Calculations on substitutional N on the C site at the Ti(0001)/4H-SiC(0001) interface (3.05×10¹⁴/cm²) with r2SCAN (remark: the cell has a built-in field; an idealized interface; this method failed its lab check on Si and Ge) yield a Schottky barrier height for electrons of 0.55 eV and a SBH for holes of 2.05 eV.

With r2SCAN, we obtain for crystalline AlTa on amorphous Al2O3 (remark: a learned potential made the glass) a vacuum WF of the gate electrode with the dielectric removed of 4.287 eV and a work of separation W_sep without relaxation of 2.568 J/m².

Calculations on F-43m aluminum phosphide (110)/P-1 HZO(001) [baddeleyite (001)] with r2SCAN+rVV10 yield a work of separation (WoS) of 1.33 J/m², a shortest interfacial contact distance of 1.77 Å and an interface dipole potential of -0.12 eV.

With r2SCAN+rVV10, we obtain for I41/amd YSi2(001) on Fm-3m Au(100) a work of separation (WoS) of 2.73 J/m², a shortest interfacial contact distance of 2.34 Å and a Φ(YSi2) − Φ(Au) of -0.60 eV.

With r2SCAN with hybrid band edges, we obtain for amorphous Al0.9Mg0.1O1.24N0.14/gallium nitride (remark: a learned potential made the glass) a ΔEv (barrier for holes) of 1.16 eV.

With r2SCAN+rVV10 with HSE06 band edges, we obtain for Pmn2_1 copper cadmium germanium sulfide (110) with a Pna2_1 magnesium silicon nitride (100) overlayer a barrier height for holes going from MgSiN2 to Cu2CdGeS4 of -1.51 eV and a barrier height for electrons going from Cu2CdGeS4 to MgSiN2 of 2.38 eV.

Calculations on the copper(001)/K-terminated potassium magnesium fluoride (001) interface with r2SCAN+rVV10 with HSE06 band edges yield an n-type SBH of 5.53 eV.

Calculations on the titanium(0001)/pentatitanium trisilicide (10−10) interface with r2SCAN+rVV10 yield an interfacial cleavage energy of 4.27 J/m², a metal–substrate work of adhesion Wa (not exceeding 2σ_metal) of 4.27 J/m², an angle of contact of 39 degrees and an interfacial distance of 2.02 Å.